| Formula | Symmetry | Functional | Remark | Result |
|---|---|---|---|---|
| Ca<sub>2</sub>Li<sub>3</sub>Ga | Cm, #8 | PBEsol | without LO-TO splitting | highest zone-center phonon frequency 329 cm⁻¹ |
| ordered Ba<sub>2</sub>Sn<sub>0.5</sub>Si<sub>0.5</sub>Te<sub>4</sub> | Pm, #6 | r2SCAN | - | volume 39.6 Å³ per atom |